Calculations on gaseous AsCl2(NCO)⁻ (doublet, anion of: dichloro(isocyanato)arsine) with ωB97X-D3(BJ) yield a length of the shortest bond between central As and ligand Cl of 2.415 Å, a maximum As–Cl distance (central atom to ligand) of 2.490 Å, an arsenic–nitrogen distance of 1.852 Å, a bond angle ∠(Cl–As–Cl) of 179 deg, a Cl-As-N bond angle (min.) of 89 deg and a ∠(Cl–As–N)_max of 90 deg.